Within scattering in proportion to the density of states in r2SCAN with spin-orbit coupling, Li3TlTiSe4 in No. 160 (temperature: 600, doping: 21) is found to have a Seebeck coefficient at 600 K and an electron concentration of 10²¹ cm⁻³ with a scattering rate proportional to the density of states of -143 μV/K and a S (p-type, 10²¹ cm⁻³, 600 K, 1/τ ∝ DOS) of 218 μV/K. Within scattering in proportion to the density of states in r2SCAN with spin-orbit coupling, Tl2PdBr2Cl2 in No. 65 is found to have a Seebeck coefficient at 600 K and an electron concentration of 10²¹ cm⁻³ with a scattering rate proportional to the density of states of -31 μV/K and a S (p-type, 10²¹ cm⁻³, 600 K, 1/τ ∝ DOS) of -36 μV/K. NiHfS2 in No. 186 (temperature: 600, doping: 21) was studied in scattering in proportion to the density of states in r2SCAN, where its Seebeck coefficient at 600 K and an electron concentration of 10²¹ cm⁻³ with a scattering rate proportional to the density of states equals -129 μV/K and its S (p-type, 10²¹ cm⁻³, 600 K, 1/τ ∝ DOS) equals -19 μV/K. Na2CeP2 in No. 164 (temperature: 600, doping: 21) was studied in scattering in proportion to the density of states in r2SCAN with spin-orbit coupling, where its Seebeck coefficient at 600 K and an electron concentration of 10²¹ cm⁻³ with a scattering rate proportional to the density of states equals -417 μV/K and its S (p-type, 10²¹ cm⁻³, 600 K, 1/τ ∝ DOS) equals 206 μV/K. K2MgH4 in I4/mmm (temperature: 600, bands: hse06, doping: 21) was studied in Boltzmann transport with scattering in proportion to the density of states (r2SCAN's bands fitted to HSE06's, with spin-orbit coupling), where its Seebeck coefficient at 600 K and an electron concentration of 10²¹ cm⁻³ with a scattering rate proportional to the density of states equals -23 μV/K and its S (p-type, 10²¹ cm⁻³, 600 K, 1/τ ∝ DOS) equals 124 μV/K. HfSeS in P3m1 (temperature: 600, doping: 21) was studied in scattering in proportion to the density of states in r2SCAN with spin-orbit coupling, where its Seebeck coefficient at 600 K and an electron concentration of 10²¹ cm⁻³ with a scattering rate proportional to the density of states equals -100 μV/K and its S (p-type, 10²¹ cm⁻³, 600 K, 1/τ ∝ DOS) equals 36 μV/K. Within scattering in proportion to the density of states in r2SCAN with spin-orbit coupling, Tl3VSe4 in No. 217 (temperature: 600, doping: 21) is found to have a Seebeck coefficient at 600 K and an electron concentration of 10²¹ cm⁻³ with a scattering rate proportional to the density of states of -186 μV/K and a S (p-type, 10²¹ cm⁻³, 600 K, 1/τ ∝ DOS) of 168 μV/K. RbTaCl6 in F-43m (temperature: 600, doping: 21) was studied in scattering in proportion to the density of states in r2SCAN, where its Seebeck coefficient at 600 K and an electron concentration of 10²¹ cm⁻³ with a scattering rate proportional to the density of states equals -171 μV/K and its S (p-type, 10²¹ cm⁻³, 600 K, 1/τ ∝ DOS) equals 190 μV/K. Li2ZrP2 in P-3m1 (temperature: 600, doping: 21) was studied in scattering in proportion to the density of states in r2SCAN with spin-orbit coupling, where its Seebeck coefficient at 600 K and an electron concentration of 10²¹ cm⁻³ with a scattering rate proportional to the density of states equals -24 μV/K and its S (p-type, 10²¹ cm⁻³, 600 K, 1/τ ∝ DOS) equals 26 μV/K. Within Boltzmann transport with scattering in proportion to the density of states (r2SCAN's bands fitted to HSE06's, with spin-orbit coupling), RbCuH2 in No. 15 (temperature: 600, bands: hse06, doping: 21) is found to have a Seebeck coefficient at 600 K and an electron concentration of 10²¹ cm⁻³ with a scattering rate proportional to the density of states of -14 μV/K and a S (p-type, 10²¹ cm⁻³, 600 K, 1/τ ∝ DOS) of 107 μV/K. Within scattering in proportion to the density of states in r2SCAN with spin-orbit coupling, Fe3Se2S4 in No. 14 (temperature: 600, doping: 21) is found to have a Seebeck coefficient at 600 K and an electron concentration of 10²¹ cm⁻³ with a scattering rate proportional to the density of states of -130 μV/K and a S (p-type, 10²¹ cm⁻³, 600 K, 1/τ ∝ DOS) of 59 μV/K. KLi3TiSe4 in No. 215 (temperature: 600, doping: 21) was studied in scattering in proportion to the density of states in r2SCAN with spin-orbit coupling, where its Seebeck coefficient at 600 K and an electron concentration of 10²¹ cm⁻³ with a scattering rate proportional to the density of states equals -134 μV/K and its S (p-type, 10²¹ cm⁻³, 600 K, 1/τ ∝ DOS) equals 149 μV/K. Within Boltzmann transport with scattering in proportion to the density of states (r2SCAN's bands fitted to HSE06's, with spin-orbit coupling), Rb2Ni3S4 in No. 69 (temperature: 600, bands: hse06, doping: 21) is found to have a Seebeck coefficient at 600 K and an electron concentration of 10²¹ cm⁻³ with a scattering rate proportional to the density of states of -88 μV/K and a S (p-type, 10²¹ cm⁻³, 600 K, 1/τ ∝ DOS) of 101 μV/K.